Crystal; Case; Method; Remark; Result
gas-phase reaction W(CO)5(py) → W(CO)5 + pyridine; py: pyridine; PBE0-D3(BJ); this method missed its lab check; "bond dissociation enthalpy (BDE) at 298 K 158.4 kJ/mol; reaction entropy change at 298 K, 1 bar 170 J/(mol K)"
gas-phase reaction CHCl3 → CCl3 + H; -; ωB97M(2)//PBE0-D3(BJ); -; bond dissociation enthalpy (BDE) at 298 K 391.5 kJ/mol